Calculated properties

PBEsol run on Sc₂ZrRu₃Si₃ (Amm2) finished: theoretical energy gap = 0.00 eV
HSE06+D3(BJ) run on ordered In₀.₇₅Ga₀.₂₅Se (R3m), +1.6% [11-20] uniaxial strain, lateral dimensions fixed finished: theoretical energy gap = 0.97 eV
HSE06 run on Ba₂Ca₃Ge (R-3m) finished: bulk modulus B_0 = 17 GPa
LDA run on Mg₃IrAu₂ (P4/mmm) (remark: doubtful: it includes the strain energy of another functional's geometry) finished: ΔH_f = -0.52 eV/atom
r²SCAN+D3(BJ) run on Sn3Se2Te4 (P-3m1), on the lattice of Zr3Se2Te4 finished: frequency of the lowest Γ-point optical mode (negative values denote imaginary frequencies) = 17.85 cm^-1
LDA (VWN) run on SnTe (Pnma), biaxially strained by -3% in the (100) plane finished: mean density of states in a window of roughly ±0.2 eV centred on E_F = 0.088 states/eV per atom
PET-MAD-S 1.6 (machine-learned potential) run on TlAgTe (P-6m2) finished: frequency of the lowest Γ-point optical mode (negative values denote imaginary frequencies) = 24.58 cm^-1
HSE06 run on Zr₂MnFeRu₄ (I4/mmm) finished: theoretical energy gap = 0.00 eV